With r2SCAN+rVV10+SOC, we obtain for the (110) face of Pb4CdS5 (lead cadmium sulfide) (I4, No. 79) (12.9 Å thick film) (remark: doubtful: it includes the strain energy of another functional's geometry) an E_surf of 0.38 J/m^2.

Calculations on the (10-10) face of intermetallic Ru5Ir (P-62m, No. 189) (12.1 Å thick film) with r2SCAN+SOC yield an E_surf of 3.68 J/m^2.

With HSE12s, we obtain for the (100) face of intermetallic Ag4Al7 (C2/m, No. 12) (9.1 Å thick film) (remark: doubtful: it includes the strain energy of another functional's geometry) an E_surf of 0.85 J/m^2.

Calculations on the (100) face of BaCoAuP (barium cobalt gold phosphide) (P4/nmm, No. 129) (7.6 Å thick film) with hybrid DFT (HSE06) (remark: doubtful: it includes the strain energy of another functional's geometry) yield an E_surf of 0.86 J/m^2.

Calculations on the (100) surface of Au2In (Cmc21) (4.4 Å film) with DFT (PBEsol) (remark: doubtful: the cells may differ in a second way, such as a distortion that only some of them made, so their differences needn't come from the stated change) yield an E_surf of 0.81 J/m^2.

With PET-MAD-S 1.6 (machine-learned potential), we obtain for the (001) face of intermetallic SrLaAu3 (Cmcm, No. 63) (9.1 Å thick film) an E_surf of 0.88 J/m^2.

Calculations on the (100) face of CsO2Cl (Cmcm, No. 63) (6.5 Å thick film) with PET-OMat-S (machine-learned potential) yield an E_surf of 0.16 J/m^2.

Calculations on the (001) face of intermetallic TiNb2Ru6Al3 (Immm, No. 71) (19.4 Å thick film) with DFT (PBEsol) yield an E_surf of 2.72 J/m^2.

With PBEsol+D3(BJ), we obtain for the (100) face of RbNaSe (rubidium sodium selenide) (P4/nmm, No. 129) (4.8 Å thick film) (remark: doubtful: it includes the strain energy of another functional's geometry) an E_surf of 0.43 J/m^2.

With DFT (PBEsol), we obtain for the (10-11) face of NaMnCl3 (sodium manganese trichloride) (R-3, No. 148) (10.8 Å thick film) an E_surf of 0.25 J/m^2.

With DFT (PBEsol), we obtain for the (100) face of Hf2B3 (hafnium boride) (Cmcm, No. 63) (3.4 Å thick film) an E_surf of 3.44 J/m^2.

With r2SCAN+rVV10, we obtain for the (100) face of BaLaNO (Pca21, No. 29) (11.1 Å thick film) an E_surf of 0.77 J/m^2.

With DFT (r2SCAN), we obtain for the (110) face of intermetallic Zr2Al3 (P4/m, No. 83) (18.7 Å thick film) an E_surf of 2.20 J/m^2.

Calculations on the (001) face of AgNiO2 (silver nickel oxide) (C2/c, No. 15) (5.0 Å thick film) with PET-OMat-S (machine-learned potential) yield an E_surf of 0.52 J/m^2.

Calculations on the (110) face of Hf2NiC (hafnium nickel carbide) (Cmcm, No. 63) (6.5 Å thick film) with DFT (PBEsol) yield an E_surf of 2.74 J/m^2.

With GAM, we obtain for the (10-10) face of Ca3PdIn3Ge2 (calcium palladium indium germanide) (P-62m, No. 189) (18.9 Å thick film) (remark: doubtful: it includes the strain energy of another functional's geometry) an E_surf of 0.65 J/m^2.

Calculations on the (11-20) face of intermetallic AgCu (R-3m, No. 166) (5.5 Å thick film) with rMS-RPBEl (remark: doubtful: it includes the strain energy of another functional's geometry) yield an E_surf of 1.10 J/m^2.

Calculations on the (100) face of intermetallic NiAl2 (I4/mmm, No. 139) (8.0 Å thick film) with PET-MAD-S 1.6 (machine-learned potential) yield an E_surf of 1.72 J/m^2.

With MACE-MPA-0 (machine-learned potential), we obtain for the (100) face of Zn3SSeTe (Imm2, No. 44) (4.0 Å thick film) an E_surf of 0.19 J/m^2.

With HSE12+SOC, we obtain for the (001) face of BiCoO3 (bismuth cobaltate) (Pnma, No. 62) (10.6 Å thick film) (remark: doubtful: it includes the strain energy of another functional's geometry) an E_surf of 0.94 J/m^2.

Calculations on the (11-20) face of BaAuO2 (barium gold oxide) (R-3m, No. 166) (10.4 Å thick film) with DFT (r2SCAN) yield an E_surf of 0.42 J/m^2.

Calculations on the (110) face of GaAlNP (Pmc21, No. 26) (6.1 Å thick film) with r2SCAN+D3(BJ)-ATM yield an E_surf of 0.89 J/m^2.

With hybrid DFT (HSE06), we obtain for the (010) face of Zr2CoGe2 (zirconium cobalt germanide) (C2/m, No. 12) (5.9 Å thick film) (remark: doubtful: it includes the strain energy of another functional's geometry) an E_surf of 2.28 J/m^2.

With hybrid DFT (HSE06), we obtain for the (100) face of Cs2SnCl4Br2 (I4/mmm, No. 139) (11.3 Å thick film) an E_surf of 0.08 J/m^2.

Calculations on the (100) face of MgZn2WN4 (magnesium zinc tungsten nitride) (I-42m, No. 121) (9.4 Å thick film) with PET-OMat-S (machine-learned potential) yield an E_surf of 2.04 J/m^2.

Calculations on the (100) face of intermetallic SrNi4In2 (I4/mcm, No. 140) (7.8 Å thick film) with DFT (r2SCAN) yield an E_surf of 1.20 J/m^2.

With PET-OMat-S (machine-learned potential), we obtain for the (110) face of intermetallic VNi2Zn (P4/mmm, No. 123) (7.2 Å thick film) an E_surf of 2.21 J/m^2.

Calculations on the (100) face of intermetallic NiCu (Pnma, No. 62) (10.5 Å thick film) with DFT (r2SCAN) (remark: doubtful) yield an E_surf of 2.10 J/m^2.

With optB86b-vdW, we obtain for the (110) face of Ag2TeS (Cmc21, No. 36) (12.2 Å thick film) (remark: doubtful: it includes the strain energy of another functional's geometry) an E_surf of 0.55 J/m^2.

With PET-OMAD-S (machine-learned potential), we obtain for the (110) face of intermetallic CaMgGa2 (Fm-3m, No. 225) (9.8 Å thick film) an E_surf of 0.58 J/m^2.

Calculations on the (11-20) face of KScO2 (potassium scandium oxide) (P63/mmc, No. 194) (4.8 Å thick film) with HSE12 (remark: doubtful: it includes the strain energy of another functional's geometry) yield an E_surf of 1.20 J/m^2.

Calculations on the (10-10) face of intermetallic Zr3PtPd2Al3 (P-62m, No. 189) (6.0 Å thick film) with DFT (PBEsol) yield an E_surf of 2.09 J/m^2.